formula  system  method  remark  distance from Fe to C (the nearest C) [Å]  stretching force constant between Fe and C (the nearest C) [eV/Å²]  distance from Fe to C (the 2nd to 3rd nearest C) [Å]  stretching force constant between Fe and C (the 2nd to 3rd nearest C) [eV/Å²]  distance from Fe to C (the 4th to 6th nearest C) [Å]  stretching force constant between Fe and C (the 4th to 6th nearest C) [eV/Å²]
diamond (carbon)  Fe_{i}, net charge: -1, unpaired electrons: 1  HSE06 hybrid DFT  rough, as its spin state depends on the k-points  1.68  36.5  1.80  21.3  1.81  23.1